Calculated properties

Sc5CuSe5S3 in Cm
functional: DFT-LDA
remark: doubtful: it includes the strain energy of another functional's geometry
energy of mixing from Sc5CuS8 and Sc5CuSe8 in the F-43m structure: 0.040 meV/atom